Simulation summary

| Crystal | Theory | Remark | Formation energy of the defect [eV] |
|---|---|---|---|
| threefold-coordinated oxygen vacancy adjacent to Ti and Sc in polar HfO2 at Δμ(O) = −4.5 eV | VASP (HSE06 single points, Freysoldt) | Fermi level 2 eV below the conduction edge | 1.66 |